## Ca2MgPAs(110) surface (Cmc21), 12.2 Å film
HISS results
calculated smallest direct gap: 1.609 eV

## ordered Cd0.4Hg0.4Zn0.2S(010) surface (Cm), 4.1 Å film
HSE06 hybrid DFT results
calculated smallest direct gap: 2.711 eV

## TiSn4S5Se5 (Cm)
HSE06+D3(BJ) results
calculated smallest direct gap: 1.250 eV
hole mass (harmonic mean over directions): 0.471 m_e

## ZrSnO4 (zirconium tin oxide) (C2/c)
HSE06 hybrid DFT results
calculated smallest direct gap: 5.303 eV

## CaTlI3 (calcium thallium iodide) (P21/m), nanosheet, 4 layers
HSE06 hybrid DFT results
calculated smallest direct gap: 3.967 eV
hole mass (harmonic mean over directions): 1.288 m_e

## MgIn2Po4 (I-42m), (101) surface, 11.4 Å film
DFT (PBEsol) results
calculated smallest direct gap: 0.663 eV

## InBiTe2 (indium bismuth telluride) (R3m)
r²SCAN+SOC results
remark: doubtful: the gap is so narrow that the bands may be crossed or inverted
calculated smallest direct gap: 0.053 eV

## MgZn2F6 (magnesium zinc fluoride) (P-31m)
HSEsol results
calculated smallest direct gap: 7.120 eV

## CdSnS2 (P63mc), (11-20) surface, 6.0 Å film
HSE06 hybrid DFT results
calculated smallest direct gap: 2.521 eV

## Sn2Te5 (C2/m), (010) surface, 6.4 Å film
r2SCAN meta-GGA results
remark: doubtful: the gap is so narrow that the bands may be crossed or inverted
calculated smallest direct gap: 0.156 eV

## ordered HgSe0.4Te0.6(100) surface (I-4m2), 4.5 Å film
HSE06 hybrid DFT results
calculated smallest direct gap: 1.750 eV

## Sn2OFBr (Cmme)
HISS results
calculated smallest direct gap: 3.046 eV
hole mass (harmonic mean over directions): 1.285 m_e

## Zn4O3S(100) surface (I-42m), 7.2 Å film
HSE12s results
calculated smallest direct gap: 1.166 eV

## SrTeO4 (P2/c), (010) surface, 12.1 Å film
HSE06 hybrid DFT results
calculated smallest direct gap: 3.876 eV

## Ca4InSb (P4/mmm), (101) surface, 17.2 Å film
HSE06 hybrid DFT results
calculated smallest direct gap: 0.225 eV

## B5As3Sb2 (C2)
HSE06 hybrid DFT results
calculated smallest direct gap: 2.506 eV
hole mass (harmonic mean over directions): 0.226 m_e